Calculated properties

At the r2SCAN+D3(BJ) level, a neutral Sn-on-S antisite (site 2 of 6) in HfSnS3Te [Cm] (24-atom cell) (remark: doubtful: the average over energy may be far from the value at the Fermi level itself, and can even change the other way) shows a DOS near EF (about ±0.4 eV) of 0.142 states/eV per atom.
According to DFT (PBEsol), the (001) surface of TaIrSi [Pnma] (3.6 Å film) has a specific surface energy of 2.88 J m⁻².
At the r2SCAN meta-GGA level, FeGa2Ni [P4/mmm, tetragonal] shows a DOS near EF (about ±0.4 eV) of 0.463 states/eV per atom.
At the DFT-LDA level, a (100) film of Cs3Rb2I5 (about 8 Å thick ({211} on the underlying cubic axes), with Na for the outermost Cs) shows an electron affinity of 2.46 eV.
According to r2SCAN meta-GGA, In2La6NO [Fm-3m, cubic] has an a of 10.22 Å.
At the BEEF-vdW level, B replacing C (B_C) (site 4 of 6) in ordered SnSi2.5Ge0.5C3 [R3m, rhombohedral] (1/18 substitution) (remark: doubtful: it includes the strain energy of another functional's geometry) shows a substitution energy E_sub of -0.59 eV.
At the WC level, ordered Au2MgSi0.5Ge0.5S3Se [Cm, monoclinic] shows an electron band mass of 0.39 m_0.
At the OFR2 level, a neutral Pd-site vacancy (V_Pd) (site 1 of 3) in Pd4SiSr [Pmma, orthorhombic] (vs. pure elements, 24 atoms/cell) (remark: doubtful: it includes the strain energy of another functional's geometry) shows an E_form of 1.58 eV.
According to rev-vdW-DF2, Fe replacing Ir (Fe_Ir) in Cu3Au-type Ir3Ta (1/24 substitution) (remark: doubtful: it includes the strain energy of another functional's geometry) has a substitution energy E_sub of 0.81 eV.
According to DFT (PBEsol), Cr replacing Ge (Cr_Ge) in Ge3Y5 [P63/mcm, hexagonal] (1/12 substitution) has a substitution energy E_sub of 4.14 eV.
According to DFT (PBEsol), Fe2Ni7Pd3 [Cmmm, orthorhombic] has an average distance from Pd to its 12 nearest neighbors of 2.572 Å.
According to PBEsol+DMFT, a (010)-oriented NiO4W surface [P2/c, monoclinic] (16.9 Å thick) (remark: not the ground state) has a max. long-lived d moment (PM state) of 1.882 μB and a largest instantaneous d-shell magnetic moment of 1.918 μB.
At the DFT (PBEsol) level, C3Hf2NTi2 [R-3m, rhombohedral] shows a mean atomic volume of 10.9 Å³ per atom.
At the r2SCAN meta-GGA level, a (010)-oriented ordered RbAuSe0.5Te0.5 surface [Amm2, orthorhombic] (10.5 Å thick) (remark: doubtful: the cells may differ in a second way, such as a distortion that only some of them made, so their differences needn't come from the stated change) shows a VBM depth below vacuum of 4.33 eV.
At the r2SCAN+D3(BJ) level, SbS [P-3m1] shows an a of 3.948 Å and a lattice constant c of 22.86 Å.
According to DFT (PBEsol), Ag replacing Cu (Ag_Cu) (site 1 of 2) in Cu3Sr [R-3m, rhombohedral] (1/24 substitution) has a substitution energy E_sub of 0.05 eV.
According to DFT (PBEsol), vanadium replacing Mn (next to 4 Co and 4 Mn) in AlCoMn2 [F-43m, cubic] (1/16 substitution) (remark: doubtful) has a calculated ε(lowest unoccupied) − ε(highest occupied) of 0.000 eV.
At the HSE06 hybrid DFT level, Fr3Cu2AgSb2 [C2/m] shows a bulk elastic modulus of 16 GPa.
At the DFT (PBEsol) level, Al replacing Ga (Al_Ga) in ordered Ba0.5Ca0.5ZnGa [P-3m1, trigonal] (1/8 substitution) shows a DOS near EF (about ±0.4 eV) of 0.525 states/eV per atom.
According to r2SCAN meta-GGA, a (110)-oriented CoPdPt2 surface [P4/mmm, tetragonal] (7.6 Å thick) has a mean nearest-neighbor separation of 2.614 Å, a separation of the film's two opposite outermost atomic planes of 5.911 Å and a minimum nearest-neighbour distance of 2.561 Å.
According to r2SCAN+SOC, a (11-20)-oriented C2InSiTi4 surface [P-6m2, hexagonal] (6.1 Å thick) has a workfunction of 3.25 eV.
At the mTASK level, V substituting for Ni in BaNiO3 [P63mc] (1 in 6) shows a calculated widest band gap in the vicinity of the Fermi level of 1.221 eV and a calculated ε(lowest unoccupied) − ε(highest occupied) of 0.000 eV.
According to HSE06 hybrid DFT, a (11-20)-oriented CMgTi2 surface [R3m, rhombohedral] (6.1 Å thick) has a workfunction of 3.26 eV.
At the r2SCAN meta-GGA level, CuIn3La [I4mm, tetragonal] shows a formation energy from the elements of -0.49 eV atom⁻¹.